Simulation summary

Within DFT (r2SCAN), ZrPdZn (space group Pnma) is found to have a q_Bader(Pd) of -1.49 e.

ScPdZn (space group No. 63) was studied in DFT (r2SCAN), where its q_Bader(Pd) equals -1.47 e.